Calculations on ordered In0.75Ga0.25As0.75Sb0.25 (space group R3m, no. 160) with r2SCAN yield a length of lattice vector a of 4.325 angstrom, a c-axis length of 42.35 angstrom, a mass density of 5.524 g/cm3 and a ⟨d_NN⟩ of 2.599 angstrom.
Calculations on PdGeS4 (space group P-1, no. 2) with r2SCAN+D3(BJ) yield a length of lattice vector a of 3.455 angstrom, a lattice parameter b of 5.963 angstrom, a c-axis length of 5.897 angstrom, a mass density of 4.463 g/cm3, a ⟨d_NN⟩ of 2.376 angstrom and an average bond length from Ge to its 6 closest atoms of 2.399 angstrom.
Calculations on LaPdMnGe2 (space group I-4m2) (+2% biaxial strain in the (110) plane) with r2SCAN yield a length of lattice vector a of 4.292 angstrom, a c-axis length of 10.88 angstrom, a mass density of 7.390 g/cm3, a ⟨d_NN⟩ of 2.712 angstrom, a minimum first-shell coordination distance d_min of Mn of 2.578 angstrom and a maximum first-shell Mn–neighbour separation r_max of 2.578 angstrom.
Calculations on ordered ScSb0.2As0.8 (space group Immm, no. 71) with r2SCAN yield a length of lattice vector a of 3.913 angstrom, a lattice parameter b of 5.577 angstrom, a c-axis length of 19.70 angstrom, a mass density of 4.993 g/cm3 and a ⟨d_NN⟩ of 2.739 angstrom.
With r2SCAN, we obtain for AlB3As4 (space group R3m, no. 160) a length of lattice vector a of 3.525 angstrom, a c-axis length of 35.33 angstrom, a mass density of 4.707 g/cm3, a ⟨d_NN⟩ of 2.111 angstrom, a minimum first-shell coordination distance d_min of As of 2.072 angstrom and a maximum first-shell As–neighbour separation r_max of 2.307 angstrom.
With rVV10, we obtain for CaGe3S4 (space group Pm, no. 6) (biaxial ε_∥ = +2.4%, (010) plane) a length of lattice vector a of 4.179 angstrom, a lattice parameter b of 3.838 angstrom, a c-axis length of 11.60 angstrom, a mass density of 3.450 g/cm3, a ⟨d_NN⟩ of 2.575 angstrom and a minimum first-shell coordination distance d_min of Ge of 2.527 angstrom.
With r2SCAN, we obtain for GaAl2PAs2 (space group P3m1, no. 156) (P = 2 GPa) a length of lattice vector a of 3.933 angstrom, a c-axis length of 9.625 angstrom, a mass density of 3.922 g/cm3, a ⟨d_NN⟩ of 2.393 angstrom, a minimum first-shell coordination distance d_min of Ga of 2.420 angstrom and a maximum first-shell Ga–neighbour separation r_max of 2.431 angstrom.
Calculations on BaCaMgAu2 (space group I-4m2, no. 119) with r2SCAN yield a length of lattice vector a of 4.630 angstrom, a c-axis length of 13.09 angstrom, a mass density of 7.051 g/cm3 and a ⟨d_NN⟩ of 3.052 angstrom.